Within LAK on r²SCAN geometries, an In atom (bonded to 5 O; to 6 O without the defect; 3.76 Å from the defect) at an O vacancy holding one H (charge -1; as H on metal; the missing O was bonded to 3 In and 1 Ga; nearest metals In at 2.1 Å, In at 2.3 Å, Ga at 2.4 Å, In at 2.6 Å and Ga at 3.7 Å) in glassy InGaZnO4 (remark: such values missed their lab check, which had only other elements; a learned potential made the glass; metals trap two of the electrons, and in HSE06 such forms are almost never as stable as charge +1) is found to have a ¹¹⁵In quadrupole coupling C_Q (eQV_zz/h) of 135 MHz.
NHN on Ru(10-11) was studied in r²SCAN+rVV10//rev-vdW-DF2 (remark: the same calculation in rev-vdW-DF2 missed its lab check), where its formation energy relative to NH3(g) and H2(g) equals 0.49 eV.
An ordered monolayer of the thiol C6H5F9S (R-SH → RS* + ½ H2, R = 1H,1H,2H,2H-perfluorohexyl) on (111) face of bare copper (3.64 molecules per nm², 2 per cell) was studied in rev-vdW-DF2 (remark: this kind of calculation missed its lab check; without the metal adatoms that real thiolates bind; such changes were mostly too negative), where its work function shift relative to the uncoated surface equals 0.27 eV.
Within harmonic transition-state theory on optB88-vdW//rev-vdW-DF2, the reaction Sc(cyclo[CCHCHCHCH])* → Sc* + cyclo[CCHCHCHCH]* on Al/Sc-terminated Al3Sc(111) (remark: the same calculation in rev-vdW-DF2 missed its lab check on barriers; the saddle has no imaginary mode on a rigid slab; the program warned about an electronic state; a much lower path may exist; DFT didn't follow the whole path) is found to have a lg(k_fwd/s⁻¹) at 200 °C of -5.8, a lg(k_fwd/s⁻¹) at 300 °C of -2.5, a lg(k_fwd/s⁻¹) at 400 °C of -0.2 and a log10 of the backward rate constant in site⁻¹ s⁻¹ at 300 °C and unit coverages of 8.0.
Within transition-state theory on rev-vdW-DF2//r²SCAN+rVV10, the reaction O-H* + Hf(NMe2)4 → O-Hf(NMe2)3* + HNMe2 (Hf(NMe2)4 = tetrakis(dimethylamido)hafnium) at a full inhibitor layer of benzotriazole (bound by benzotriazole + OH* → C6H4N3* + H2O; 2.1 per nm²), less one molecule per cell, on non-crystalline SiO2 with 4.1 surface OH groups per square nanometer (1.45 nm² cell, gas at 10 Pa) (remark: not checked against measurements; one patch of a glass that a learned potential made; the reference layer relaxed to a lower form; the slab has a lower form; with estimated vibrations) is found to have a base-10 logarithm of the per-site net rate in s⁻¹ at 150 °C, assuming no competing reactions of -0.3, a base-10 logarithm of the per-site net rate in s⁻¹ at 250 °C, assuming no competing reactions of -1.0 and a base-10 logarithm of the per-site net rate in s⁻¹ at 350 °C, assuming no competing reactions of -1.4.
The (v_Si–Se_Si) defect complex in diamond cubic Si (charge -1, spin 1/2, about Cs symmetry, nucleus: Si with 4 Si at 2.36 Å, 4.08 Å from the atom with the most spin, mean of 2 alike) was studied in PBEsol on HSE06 geometries (remark: not a gapped ground state in this method; sensitive to the k-mesh), where its integrated spin magnetization in the atom's Voronoi volume equals 0.014 electrons.
Within HSE06 hybrid DFT, the (v_O–La_Hf) defect complex in monoclinic HfO2 (space group P21/c) (charge -2, spin 1/2, on the O site with 3 Hf at a mean 2.08 Å, about C1 symmetry, nucleus: Hf with 6 O at 2.13 to 2.44 Å, with the most spin) is found to have an integrated spin magnetization in the atom's Voronoi volume of 0.380 electrons, a s-orbital spin population in the atom's PAW sphere of 0.004 electrons, a site-projected net spin of p character (PAW sphere) of 0.006 electrons and a d-orbital spin population in the atom's PAW sphere of 0.256 electrons.
the reaction MoCp2* → Mo(cyclo[CCHCHCHCH])(Cp)* + H* on Mo(321) was studied in r²SCAN+rVV10//rev-vdW-DF2 (remark: the same calculation in rev-vdW-DF2 missed its lab check), where its activation energy from the adsorbed reactant equals 0.56 eV.
the aqueous equilibrium [Cd(H2O)7]²⁺ + SO4²⁻ ⇌ [Cd(SO4)(H2O)5] + 2 H2O (ligand, in any protonation state: sulfate) was studied in LC-ωPBE-D3(BJ)/SMD//B3LYP-D4 with no outer waters (remark: the same calculation in ωB97M-V/SMD missed its lab check; the method's mean absolute error on like measurements is 8.8 log units), where its lg K for complex formation at 25 °C equals 11.5.
Within RPBE, rhombohedral Al2O3 (space group R-3c) (corundum-type structure, in shear on (0001) along [1-100], other stresses relaxed) is found to have a shear component of the Cauchy stress at an imposed shear strain of 1.4% of 1.66 GPa, a shear component of the Cauchy stress at an imposed shear strain of 3.5% of 4.08 GPa, a shear component of the Cauchy stress at an imposed shear strain of 7% of 7.78 GPa, a shear component of the Cauchy stress at an imposed shear strain of 10.5% of 10.8 GPa, a shear component of the Cauchy stress at an imposed shear strain of 14% of 12.6 GPa and a shear component of the Cauchy stress at an imposed shear strain of 16.3% of 12.9 GPa.
Within r2SCAN meta-GGA, the Y_Ni defect in MnP-type NiSi (space group Pnma) (remark: not checked against measurements) is found to have a relaxation volume of 22.6 Å^3, a biaxial strain coefficient of the formation energy, (001) plane, tensile strain positive of -127 meV/% and a formation energy change per unit tensile strain under [100] uniaxial stress of -31 meV/%.
Interstitial F next to interstitial F in wurtzite GaN (space group P63mc) (charge -1, spin 1/2, about Cs symmetry, nucleus: N with 4 Ga at 1.92 to 1.97 Å, 2.69 Å from the atom with the most spin, mean of 2 alike) was studied in r²SCAN on HSE06 geometries (remark: in a test radical the isotropic part was over 25% off the all-electron value), where its ¹⁴N isotropic hyperfine coupling constant equals 10.4 MHz and its dipolar hyperfine coupling T of ¹⁴N (A∥ = A_iso + 2T) equals 2.99 MHz.